(010) ordered Ta$_{0.5}$Nb$_{0.5}$Sb surface (space group Imm2), 7.4 Å film / GGA-PBE (remark: doubtful: it includes the strain energy of another functional's geometry) / surface energy σ: 1.63 J/m^2
rock-salt NbC (space group Fm-3m), (001) surface, 11.1 Å film / GGA-PBEsol / surface energy σ: 1.70 J/m^2 [measured: NbC (Fm-3m): mean surface energy = 2.35 J/m²]
(11$\bar{2}$0) Ti$_3$NbCN$_3$ surface (space group R3m), 7.6 Å film / GGA-PBEsol / surface energy σ: 3.10 J/m^2
(11$\bar{2}$0) ordered Hg$_{0.5}$Zn$_{0.5}$Te surface (space group R3m), 6.7 Å film / GGA-PBEsol / surface energy σ: 0.24 J/m^2
(010) ordered Hf$_{0.5}$Ti$_{0.5}$O$_2$ surface (space group P2$_1$2$_1$2), 7.6 Å film / MACE-MPA-0 (machine-learned potential) / surface energy σ: 1.11 J/m^2
(010) ordered In$_{0.25}$Ga$_{0.25}$Al$_{0.5}$Sb surface (space group Cm), 8.8 Å film / r²SCAN / surface energy σ: 0.55 J/m^2
tantalum indium sulfide (TaInS$_2$) (space group P$\bar{6}$m2), (11$\bar{2}$0) face, 10.0 Å film / PET-MAD-S 1.6 (machine-learned potential) / surface energy σ: 1.02 J/m^2
Ti$_2$Ag intermetallic (space group I4/mmm), (001) face, 12.1 Å film / GGA-PBE / surface energy σ: 2.77 J/m^2
Li$_2$TiO$_3$ (lithium metatitanate) (space group Immm), (010) face, 5.9 Å film / MACE-MPA-0 (machine-learned potential) / surface energy σ: 0.84 J/m^2
(001) high-pressure cubic palladium(II) fluoride surface, 10.5 Å film / GGA-PBEsol (remark: doubtful: the cells may differ in a second way, such as a distortion that only some of them made, so their differences needn't come from the stated change) / surface energy σ: -0.19 J/m^2
Cu2Al3 (space group R-3m), (10-11) surface, 9.8 Å film / r²SCAN+D3(BJ) (remark: doubtful: it includes the strain energy of another functional's geometry) / surface energy σ: 1.47 J/m^2
Nb2W3 (space group C2/m), (110) surface, 12.8 Å film / AM05 (remark: doubtful: it includes the strain energy of another functional's geometry) / surface energy σ: 3.59 J/m^2